Within vdW-DF-cx, the (0 1 0) surface plane of Fe5CoNi2 (space group Cmm2) (5.8 Å thick layer) is found to have a calculated bandgap of 0.00 eV.

Within PET-MAD-S 1.6 (machine-learned potential), ZrTiSi2 (space group Pmc21) is found to have a cell volume per atom of 16.4 Å3/atom.